DFT results

Calculations on Cd substituting for Au in LaAu2Ge2 [I4/mmm] (1 in 10) with DFT (r2SCAN) yield an average DOS within approximately ±0.4 eV of the Fermi level of 0.260 states/eV per atom.
With HSE12s, we obtain for a (100) thin film of TiWCu (about 8 Å thick, orientation given in the ordered crystal's axes, with silver in place of the outermost copper) a magnetic moment of 0.13 Bohr magnetons per atom.
Calculations on a neutral Sn vacancy defect (next to 3 Pd and 6 Pt) in PdPtSn [P31m, #157] (27-site supercell) with DFT (r2SCAN) yield an average DOS within approximately ±0.4 eV of the Fermi level of 0.386 states/eV per atom.
With DFT (r2SCAN), we obtain for Li₂PtAl [F-43m, #216] (remark: doubtful) an average DOS within approximately ±0.4 eV of the Fermi level of 0.334 states/eV per atom.
Calculations on a (100) slab of SrAuIn [Pnma, #62] (thickness t = 7.7 Å) with DFT (r2SCAN) yield an average distance from each atom to its closest neighbor of 2.919 Å, a slab thickness between the outermost nuclei of 7.199 Å and a shortest interatomic contact of 2.719 Å.
Calculations on a (100) slab of CdCoOS [P4/nmm, #129] (thickness t = 11.2 Å) with HISS (remark: doubtful: this k-mesh is coarse for a metal) yield a work function of 4.43 eV.
With DFT (r2SCAN), we obtain for HgZn3Te4 [Pmm2] a bulk modulus K of 47 GPa.
With DFT-PBEsol, we obtain for NiAg₇Au₄In₄ [P-43m, #215] an E_f of -0.06 eV atom⁻¹.
Calculations on RuIrCo₄ [Amm2, #38] with SevenNet-0 (machine-learned potential) yield a cell volume per atom of 12.3 Å³ per atom.
With hybrid DFT (HSE06), we obtain for a (100) slab of ordered Ga₀.₆Al₀.₄P₀.₆Sb₀.₄ [Imm2, #44] (thickness t = 8.1 Å) a theoretical minimum direct energy gap of 1.630 eV.
With BEEF-vdW, we obtain for a (11-20) slab of Rb₂KAt₃ [P-3m1, #164] (thickness t = 10.4 Å) a theoretical Eg of 2.63 eV.
With hybrid DFT (HSE06), we obtain for the (010) surface of orthorhombic CoSe2 [Pnnm] (8.6 Å film) a work function of 5.36 eV.
Calculations on a (110) slab of RhPd₅ [P4/mmm, #123] (thickness t = 5.8 Å) with DFT-PBEsol yield a work function of 5.18 eV.
With DFT-PBEsol, we obtain for In substituting for W in WO3 [P-421m] (1 in 8) (remark: doubtful: the cell isn't fully relaxed) a total magnetization of the cell of 2.991 Bohr magnetons and a largest local magnetic moment (spin contribution) of 0.710 Bohr magnetons.
With DFT (r2SCAN), we obtain for a (010) slab of BaPd₂Al₅ [Immm, #71] (thickness t = 11.0 Å) a work function of 3.47 eV.
Calculations on ordered AgGa₂AsSe₀.₅S₁.₅ [C2, #5] with PET-OMat-S (machine-learned potential) yield an E_f of -0.41 eV atom⁻¹.
Calculations on Pb substituting for W in WB [C2/c] (1 in 14) with GAM (remark: doubtful: it includes the strain energy of another functional's geometry) yield an energy of substitution of 8.36 eV.
Calculations on In₆GaN₇ [R-3, #148] with r2SCAN+D3(BJ)-ATM yield an E_f of 0.01 eV atom⁻¹.
With PET-OMat-S (machine-learned potential), we obtain for a (001) slab of CrPd₂Au₆ [C2/m, #12] (thickness t = 6.1 Å) (remark: not the ground state) a surface energy σ of 1.06 J m⁻².
Calculations on LaAg₂Sn [P6₃/mmc, #194] with r2SCAN+SOC yield an average DOS within approximately ±0.2 eV of the Fermi level of 0.676 states/eV per atom.
With HSE12, we obtain for substitutional Fe on the Si site in ZrNi₂Si₂ [I4/mmm, #139] (site fraction 1/10) an average DOS within approximately ±0.4 eV of the Fermi level of 0.254 states/eV per atom, a spin polarization near EF of -3.67 %, a total magnetization of the cell of 9.38 Bohr magnetons and a largest local magnetic moment (spin contribution) of 3.377 Bohr magnetons.
Calculations on Ti3Si5Ge [C2] with DFT-PBEsol yield an E_f of -0.62 eV atom⁻¹.
Calculations on SrPd₅Bi₂ [Immm, #71] with MACE-MPA-0 (machine-learned potential) yield a lowest Γ-point phonon frequency excluding acoustic modes (imaginary reported as negative) of -33.31 cm⁻¹.
With HSEsol, we obtain for substitutional Cl on the Te site in Zr₆RuTe₂ [P31m, #157] (site fraction 1/6) an average DOS within approximately ±0.4 eV of the Fermi level of 0.556 states/eV per atom.
Calculations on LaAgSeTe [R-3m, #166] with hybrid DFT (HSE06) yield a cell volume per atom of 29.7 Å³ per atom.
With DFT-PBEsol, we obtain for ordered FrZn₀.₅Cd₀.₅Sb₀.₅As₀.₅ [Cm, #8] a mean interatomic distance between arsenic and its 3 nearest neighbouring atoms of 2.554 Å and a mean interatomic distance between antimony and its 3 nearest neighbouring atoms of 2.710 Å.
Calculations on Ga substituting for Zn in TiFe4Zn [F-43m] (1 in 4) with DFT-PBEsol (remark: doubtful) yield an energy of substitution of -0.52 eV.
Calculations on a (11-20) thin film of SrHgO₂ (thickness ≈ 12 Å, Cd substituted for the outermost Hg) with hybrid DFT (HSE06) yield a VBM depth below vacuum of 5.31 eV.
With HISS, we obtain for a (11-20) slab of Ru₃CuAl₂ [P-3m1, #164] (thickness t = 4.2 Å) an average DOS within approximately ±0.2 eV of the Fermi level of 0.649 states/eV per atom.
Calculations on Fr4ZrTe4 [Fmm2] with PBE0 yield a theoretical Eg of 3.54 eV.
Calculations on YAgSnPbS₄ [P2/m, #10] with BEEF-vdW yield a bulk modulus K of 57 GPa.
Calculations on Zr₄InC₂S [P-6m2, #187] with SevenNet-0 (machine-learned potential) yield a bulk modulus K of 129 GPa.